Simulation summary

Q: What does HSE06 give for sodium hexachloroniobate(V) (R3)?
A: The calculated energy band gap is 3.41 eV.

Q: What does r²SCAN+rVV10 give for OsK2F6 (P-3m1)?
A: The largest atom-resolved magnetic moment is 1.03 μ_B, the saturation magnetisation μ_0M_s is 0.00 T and the energy of the lowest non-ferromagnetic order relative to the ferromagnetic state is -1 meV per magnetic atom.

Q: What does the filling of voids (a learned potential's choice of filling) give for cobalt(IV) fluoride (I41md) (element: Li)?
A: The number of Li atoms inserted per formula unit is 0.5.

Q: What does HSE06 give for Bi2Y2Te5Se (R-3m)?
A: The calculated direct band gap is 1.30 eV.

Task: estimate the r²SCAN+rVV10 result for platinum(IV) oxide (Pbcn).
Answer: calculated density 11.83 g cm⁻³, energy above the convex hull of competing phases 28 meV/atom and cohesive energy per atom 4.58 eV per atom
Experiment gives PtO2 (phase not stated) a density of 10200 kg/m³, or 10.2 g/cm³ (298 K).

Q: What does r²SCAN+rVV10 give for Mg3Ag2C9Cl8 (P-3m1)?
A: The net magnetization is 0.00 μB/atom.

Task: estimate the r²SCAN result for MnLi2OSe (Imma).
Answer: atomic volume 13.2 Å³/atom

Q: What does GGA-PBEsol give for La4I9Br3 (Pm)?
A: The atomic volume is 36.1 Å³/atom.

Q: What does HSE06 give for Cu3NaSe2 (P2/c)?
A: The E_form is -0.48 eV per atom.

Task: estimate the GGA-PBE result for RbCuSc2Te4 (Cmcm).
Answer: atomic volume 29.9 Å³/atom

Task: estimate the r²SCAN+U fit to orders, mean field result for VMnO4 (I41md) (transition: Curie).
Answer: MFA Curie temperature from a fit to different magnetic orderings 330 K

Q: What does r²SCAN give for Ti2MoB4 (Pmmn)?
A: The net magnetization is 0.00 μB/atom.

Task: estimate the r²SCAN+D4 result for WAs2Te2 (P3m1).
Answer: E_form -0.05 eV per atom

Q: What does optB86b-vdW give for PdK2Te2 (Immm)?
A: The E_form is -0.82 eV per atom.

Task: estimate the r²SCAN result for CsZnMnF6 (Imma).
Answer: shear modulus G 27 GPa and Young's modulus of elasticity 70 GPa

Task: estimate the HSE06 result for Al2TlF7 (Cmcm).
Answer: calculated direct band gap 5.28 eV